Computed values

DyTmGeI₂ (R3m) by r2SCAN+rVV10 (remark: 4f levels left out) => calculated Eg^dir 0.74 eV, calculated energy gap including spin-orbit interaction 0.21 eV, calculated direct band gap with SOC 0.72 eV